Calculated properties

Formula  Case  Theory  Remark  Result
low-cristobalite SiO2 (101) facet terminated by single silanols at 4.9/nm²  C atom (in C6H17HfN2; bonded to 3 H and C; one of 2 alike) of the adsorbed product of the step O-Hf(NEtMe)3* + H2 → O-HfH(NEtMe)2* + HNEtMe (earlier: Hf(NEtMe)4 binds at O-H and loses NEtMe as HNEtMe), 0.61 nm⁻² coverage  r2SCAN ΔSCF on r2SCAN+rVV10 geometries  its lab check passed, but had no case like this; the product may have lower forms  C 1s binding energy (referenced to the vacuum level of the adsorbate-free surface, calibrated to one measured line) 289.74 eV
Ru(0001)-(2×2) with 0.25 ML of O in hcp sites  C atom (bonded to 3 H and Si; C-Si 1.86 Å; one of 2 alike) of intact adsorbed SiMe3(NMe2), 0.99 nm⁻² coverage  PBEsol ΔSCF on r2SCAN+rVV10 geometries  its lab check passed, but had no case like this; the hole is probably overscreened in this small cell  C 1s binding energy (referenced to the Fermi level, calibrated to one measured line) 284.31 eV
half-monolayer (2×1) phase of O in triply coordinated sites on Mo(110)  C atom (bonded to 3 F and C; one of 2 alike) of intact adsorbed hexafluoroacetylacetone (enol), 0.89 nm⁻² coverage  PBEsol ΔSCF on r2SCAN+rVV10 geometries  its lab check passed, but had no case like this; at best metastable, as a reacted form is lower  C 1s binding energy (referenced to the Fermi level, calibrated to one measured line) 291.49 eV
bare, unpassivated (-111) surface of the monoclinic polymorph of HfO2  C atom (in C4F5; bonded to 2 C and F) of reacted hexafluorobutadiene (split into C4F5 (on Hf and O) and F (on Hf)), 0.76 nm⁻² coverage  HSE06 ΔSCF on r2SCAN+rVV10 geometries  its lab check passed, but had no case like this; other products may be lower; less sure, as electrons probably drifted into a level that the hole pulls down  C 1s binding energy (referenced to the vacuum level of the adsorbate-free surface, calibrated to one measured line) 293.50 eV